DFT results

Calculations on Ni1 P3 Si2 (space group Cm, monoclinic) with OFR2 (remark: doubtful: it includes the strain energy of another functional's geometry) yield a formation energy of -0.2 eV/atom.
Calculations on Ba1 O3 Pd1 (space group P6_3/mmc, hexagonal) with PBEsol+U yield an electron effective mass of 0.98 m_e.